{"formula": "La4MnOS6", "sg": "P63mc, hexagonal", "case": "neutral S monovacancy (3-fold site), 24 atoms per supercell", "xc": "GGA-PBEsol", "remark": "not the ground state", "total magnetization of the cell [Bohr magnetons]": 8, "maximum site-projected spin moment [Bohr magnetons]": 3.865}